First-principles data

With LAK on r2SCAN geometries, we obtain for an O atom (bonded to 2 Ga and 1 Zn; 3.09 Å from the defect) at interstitial H (charge +1; as a hydroxyl; nearest metals Ga at 2.5 Å, Zn at 2.5 Å, Zn at 2.8 Å, Ga at 3.0 Å and Zn at 3.3 Å) in amorphous Ga-Zn-O with Ga:Zn = 1:2 (remark: such values missed their lab check; a learned potential made the glass; includes a lasting rearrangement of the glass) an oxygen-17 quadrupolar coupling C_Q of 5.45 MHz.
With r²SCAN, we obtain for an O atom (bonded to 2 In and 1 Ga; 2.83 Å from the defect) at an O vacancy (charge 0; the missing O was bonded to 3 Ga; nearest metals Ga at 1.5 Å, Ga at 1.6 Å, Ga at 2.6 Å, In at 3.1 Å and Ga at 3.4 Å) in amorphous In-Ga oxide (In:Ga = 1:2) (remark: such values missed their lab check; a learned potential made the glass) an oxygen-17 quadrupolar coupling C_Q of 5.52 MHz and a quadrupole asymmetry parameter η of 0.34.